Simulation summary

Within GLLB-SC, Br6PdSr (R-3m) (remark: doubtful) is found to have an electron band mass of 0.21 m0. In2Zn2O5 (P-3m1) was studied in rev-vdW-DF2, where its E_f equals -1.46 eV per atom. Within WC, AsB2Sb (Cm) (+3% uniaxial strain along [100]) is found to have an atomic volume of 16.3 Å^3/atom. Within GGA-PBEsol, LaMnNSi (P4/nmm) (-3.6% uniaxial strain along [001], other dimensions held) is found to have an average nearest-neighbour interatomic distance of 2.047 Å, a minimum first-shell distance around Si of 1.757 Å and a longest Si–neighbour distance in the first coordination sphere of 1.757 Å.